First-principles data

formula & system & method & remark & reaction energy of filling the O vacancy (negative if favourable) (from ½Cl2, charge 0 when empty and +1 when filled, Fermi level at the conduction band minimum) [eV] & reaction energy of filling the O vacancy (negative if favourable) (from ½Cl2, charge +2 when empty and +1 when filled, Fermi level at the conduction band minimum) [eV] \\
\hline
chlorine incorporated in place of oxygen in a low-density amorphous InGaZnO$_4$ network (mass density 5.24 g/cm³) & at an O site originally bonded to Ga at 1.84 Å, Ga at 1.84 Å, Zn at 2.04 Å & DD-PBE0 & a learned potential made the glass; not checked against measurements; one site in one model & -1.02 & -2.93 \\